First-principles data

compound & symmetry & case & theory & remark & result \\
\hline
PtNi$_{2}$Ag$_{3}$O$_{6}$ & C2/m & v$_{\mathrm{O}}$ (q = 0) (site 1 of 2), calculated in a cell of 36 atoms & HSE & - & net μ$_{spin}$ per cell 9 μ_B; maximum local spin moment 1.708 μ_B \\
HP2-SiS2 & P21/c & Ir substituting for Si (site 1 of 3), 1 in 12 & GGA-PBEsol & - & net μ$_{spin}$ per cell 1 μ_B; maximum local spin moment 0.348 μ_B \\
wurtzite indium monoarsenide & P6$_{3}$mc & Ta$_{\mathrm{In}}$, substitution level 1/18 & AM05 & doubtful: the moment doesn't fit the electron count, so bands are partly filled on this k-mesh & net μ$_{spin}$ per cell 1.729 μ_B; maximum local spin moment 0.846 μ_B \\
orthorhombic AgCNS & Pnnm & Sn$_{\mathrm{Ag}}$, substitution level 1/8 & GGA-PBEsol & - & net μ$_{spin}$ per cell 1 μ_B; maximum local spin moment 0.118 μ_B \\
wolframite-type scandium orthotantalate & - & Ir$_{\mathrm{Ta}}$, 12.5% Ir-doped & GGA-PBEsol & - & net μ$_{spin}$ per cell 2 μ_B; maximum local spin moment 0.865 μ_B \\
corundum-type In2O3 & R-3c & As substituting for O, 1 in 24 & DFT-LDA & - & net μ$_{spin}$ per cell 1.06 μ_B; maximum local spin moment 0.528 μ_B \\
GeO2 & Ama2 & Bi substituting for Ge, 1 in 12 & DFT-LDA & - & net μ$_{spin}$ per cell 1 μ_B; maximum local spin moment 0.270 μ_B \\
caesium iodate (CsIO$_{3}$) & R3m & Si$_{\mathrm{I}}$, biaxial ε$_{∥}$ = -1.6% on (0001), 25% Si & PBEsol+D3 & - & net μ$_{spin}$ per cell 1 μ_B; maximum local spin moment 0.095 μ_B \\
ZnAl2O4 spinel & Fd-3m & Rh substituting for Zn, 1 in 8 & r²SCAN & - & net μ$_{spin}$ per cell 3 μ_B; maximum local spin moment 2.223 μ_B \\
Fr$_{2}$VBr$_{6}$ & Fm$\bar{3}$m & In$_{\mathrm{V}}$, substitution level 1/4 & HSE & - & net μ$_{spin}$ per cell 2.645 μ_B; maximum local spin moment 1.085 μ_B \\
Bi2Ge3O9 & P63/m & W substituting for Bi, 1 in 4 & GGA-PBEsol & - & net μ$_{spin}$ per cell 3 μ_B \\
ilmenite-type magnesium metagermanate & R$\bar{3}$ & Co$_{\mathrm{Mg}}$, 25% Co-doped & LDA+U & - & net μ$_{spin}$ per cell 3 μ_B; maximum local spin moment 2.530 μ_B \\
MnZnFe$_{4}$O$_{8}$ & F$\bar{4}$3m & v$_{\mathrm{O}}$ (q = 0) (next to 3 Fe and 1 Mn), calculated in a cell of 28 atoms & HSE & - & net μ$_{spin}$ per cell 18 μ_B; maximum local spin moment 4.240 μ_B \\
CrAu$_{12}$In$_{3}$ & P4/mmm & v$_{\mathrm{In}}$ (q = 0) (site 1 of 2), calculated in a cell of 32 atoms & r²SCAN+rVV10 & doubtful & net μ$_{spin}$ per cell 8.601 μ_B \\
barium orthovanadate (Ba$_{3}$V$_{2}$O$_{8}$) & R$\bar{3}$m & P$_{\mathrm{O}}$ (5-fold site), 12.5% P-doped & GGA-PBEsol & - & net μ$_{spin}$ per cell 1 μ_B; maximum local spin moment 0.409 μ_B \\
AgInSnTe$_{4}$ & I$\bar{4}$ & Nb$_{\mathrm{Sn}}$, substitution level 1/5 & r²SCAN & - & net μ$_{spin}$ per cell 1 μ_B; maximum local spin moment 0.746 μ_B \\
Ca$_{4}$LuB$_{3}$O$_{10}$ & Cm & Si$_{\mathrm{B}}$ (site 2 of 2), substitution level 1/6 & r²SCAN & - & net μ$_{spin}$ per cell 1 μ_B; maximum local spin moment 0.114 μ_B \\
alpha-copper(I) gallium oxide & - & Pd$_{\mathrm{Cu}}$, 7.69% Pd-doped & GGA-PBEsol & - & net μ$_{spin}$ per cell 0.932 μ_B; maximum local spin moment 0.253 μ_B \\
ordered InP$_{0.75}$Sb$_{0.25}$ & Pmm2 & Fe$_{\mathrm{In}}$ (next to 2 P and 2 Sb), substitution level 1/16 & GGA-PBEsol & doubtful: the moment doesn't fit the electron count, so bands are partly filled on this k-mesh & net μ$_{spin}$ per cell 3.417 μ_B; maximum local spin moment 2.643 μ_B \\
CsBC$_{4}$N$_{4}$ & C2/c & v$_{\mathrm{B}}$ (q = 0), calculated in a cell of 40 atoms & optB88-vdW & - & net μ$_{spin}$ per cell 1 μ_B; maximum local spin moment 0.171 μ_B \\
MgZn2WO6 & R3 & In substituting for Zn (3-fold site), 1 in 8 & r²SCAN & - & net μ$_{spin}$ per cell 1 μ_B; maximum local spin moment 0.169 μ_B \\
BaEuFe$_{2}$O$_{5}$ & P4/mmm & v$_{\mathrm{O}}$ (q = 0) (site 2 of 2), calculated in a cell of 36 atoms & HISS & not the ground state & net μ$_{spin}$ per cell 58 μ_B; maximum local spin moment 5.951 μ_B \\
NaTl$_{2}$BiI$_{6}$ & R3 & Pb$_{\mathrm{Tl}}$ (site 1 of 2), 25% Pb-doped & r²SCAN & - & net μ$_{spin}$ per cell 1 μ_B; maximum local spin moment 0.408 μ_B \\
monazite lanthanum chromate(V) & - & Cl$_{\mathrm{O}}$ (site 1 of 4), substitution level 1/16 & r²SCAN+rVV10 & - & net μ$_{spin}$ per cell 5 μ_B; maximum local spin moment 1.549 μ_B \\